Simulation summary

Q: What does DFT-PBEsol give for tetragonal ordered Hf₀.₅Ti₀.₅O₂ (I4₁md) ((001) plane strained biaxially by +2.25%)?
A: The unit cell dimension a is 6.832 angstrom, the unit cell dimension c is 6.087 angstrom, the ρ is 6.788 g/cm^3, the avg. NN distance rNN is 1.974 angstrom, the smallest first-neighbour distance of titanium is 1.952 angstrom and the first-shell Ti bond distance (max.) is 2.087 angstrom.
In the lab, unstrained Hf0.5Ti0.5O2 (Pbcn) shows a density of 7.21 g/cm³.

Task: estimate the DFT-PBEsol result for orthorhombic P1 Sb1 Zn3 (Pmm2) ((001) plane strained biaxially by +1.2%).
Answer: unit cell dimension a 3.998 angstrom, lattice parameter b 4.219 angstrom, unit cell dimension c 6.172 angstrom, ρ 5.565 g/cm^3, avg. NN distance rNN 2.501 angstrom and smallest first-neighbour distance of antimony 2.656 angstrom